crystal, case, method, remark, log10[k∞(200 °C)/s⁻¹], log10[k∞(300 °C)/s⁻¹], log10[k∞(400 °C)/s⁻¹]
gas-phase reaction BMe2(iPr) → BHMe2 + propene, -, transition-state theory on CCSD(T)//PBE0-D3(BJ), not checked against measurements, -3.3, -0.6, 1.4
gas-phase reaction Mg(OEt)2 → MgH(OEt) + MeCHO, -, transition-state theory on r2SCAN-D4//PBE0-D3(BJ), not checked against measurements; the saddle lies below the separated products, -0.5, 2.1, 3.9
gas-phase reaction SeH(NCO) → Se + HNCO, -, transition-state theory on ωB97M-V//PBE0-D3(BJ), not checked against measurements; the products need a change of spin, -6.5, -3.0, -0.6
gas-phase reaction SnMe3(NHEt) → SnHMe3 + HN=CHMe, -, transition-state theory on ωB97M(2)//PBE0-D3(BJ), not checked against measurements, -14.7, -9.9, -6.4
gas-phase reaction AlH2(iBu) → AlH + isobutane, -, transition-state theory on r2SCAN-D4//PBE0-D3(BJ), not checked against measurements, -16.9, -11.5, -7.8
gas-phase reaction B(OtBu)3 → B(OH)(OtBu)2 + Me2C=CH2, -, transition-state theory on PBE0-D3(BJ), not checked against measurements, -11.1, -6.6, -3.4
the gas-phase reaction Sb(OEt)3 → SbH(OEt)2 + MeCHO, -, transition-state theory on CCSD(T)//PBE0-D3(BJ), not checked against measurements, -8.0, -4.4, -1.8
gas-phase reaction BEtCl2 → BHCl2 + C2H4, -, transition-state theory on ωB97M(2)//PBE0-D3(BJ), not checked against measurements, -8.3, -4.6, -2.0
gas-phase reaction GeH3(SH) → GeH2 + H2S, -, transition-state theory on CCSD(T)//PBE0-D3(BJ), not checked against measurements, -9.1, -5.1, -2.3
gas-phase reaction SiMe3(tBu) → SiHMe3 + Me2C=CH2, -, transition-state theory on ωB97M-V//PBE0-D3(BJ), not checked against measurements, -28.4, -21.1, -16.0
gas-phase reaction Zn(NiPr2)2 → Zn(NHiPr)(NiPr2) + propene, -, transition-state theory on CCSD(T)//PBE0-D3(BJ), not checked against measurements, -14.9, -9.9, -6.3
gas-phase reaction Sn(OEt)2 → SnH(OEt) + MeCHO, -, transition-state theory on CCSD(T)//PBE0-D3(BJ), not checked against measurements; the saddle lies below the separated products, -1.4, 1.2, 3.1
gas-phase reaction Ga(nBu)Cl2 → GaHCl2 + C4H8, C4H8: 1-butene, transition-state theory on CCSD(T)//PBE0-D3(BJ), not checked against measurements, -6.8, -3.3, -0.8
the gas-phase reaction AlH2(NMe2) → AlH3 + MeN=CH2, -, transition-state theory on CCSD(T)//PBE0-D3(BJ), not checked against measurements; the saddle lies below the separated products, -4.7, -1.5, 0.7
gas-phase reaction TiH(OtBu)3 → Ti(OtBu)2 + tBuOH, -, transition-state theory on ωB97M-V//PBE0-D3(BJ), "not checked against measurements; the saddle lies below the separated products; unsure, as CCSD(T) disagrees; the program warned about an electronic state; the products need a change of spin", -11.5, -7.0, -3.8
gas-phase reaction B(iBu)Cl2 → BHCl2 + Me2C=CH2, -, transition-state theory on r2SCAN-D4//PBE0-D3(BJ), not checked against measurements, -2.0, 0.6, 2.4
gas-phase reaction SiF3(OMe) → SiHF3 + HCHO, -, transition-state theory on PBE0-D3(BJ), not checked against measurements, -23.7, -17.3, -12.8
gas-phase reaction Ga(nPr)3 → GaH(nPr)2 + propene, -, transition-state theory on r2SCAN-D4//PBE0-D3(BJ), not checked against measurements, 0.3, 2.6, 4.3
the gas-phase reaction Ge(NEt2)2 → GeH(NEt2) + EtN=CHMe, -, transition-state theory on ωB97M(2)//PBE0-D3(BJ), not checked against measurements, -2.1, 0.6, 2.6
gas-phase reaction ZnCl(NHEt) → ZnHCl + HN=CHMe, -, transition-state theory on ωB97M(2)//PBE0-D3(BJ), not checked against measurements, -6.9, -3.4, -0.9
the gas-phase reaction Sn(OiPr)2 → SnH(OiPr) + Me2CO, -, transition-state theory on CCSD(T)//PBE0-D3(BJ), not checked against measurements; the saddle lies below the separated products, 0.1, 2.5, 4.1
the gas-phase reaction SnMe3(NiPr2) → SnMe3(NHiPr) + propene, -, transition-state theory on CCSD(T)//PBE0-D3(BJ), not checked against measurements, -15.1, -10.2, -6.7
gas-phase reaction Si(nPr)Cl3 → SiHCl3 + propene, -, transition-state theory on r2SCAN-D4//PBE0-D3(BJ), not checked against measurements, -20.4, -14.5, -10.3
gas-phase reaction InMe2(OiPr) → InHMe2 + Me2CO, -, transition-state theory on CCSD(T)//PBE0-D3(BJ), not checked against measurements, 1.0, 3.2, 4.7